pyrochlore Ir2Ca2O7 by DFT-r2SCAN => E_form -1.79 eV per atom
chalcopyrite CdGeP2 by DFT-r2SCAN => E_form -0.17 eV per atom [experimental value: formation enthalpy -97.2 kJ/mol]
LiB4N4 (C2/m) by r2SCAN+rVV10 => E_form -1.23 eV per atom
ZnSrO2 (P-4m2) by DFT-r2SCAN => E_form -2.17 eV per atom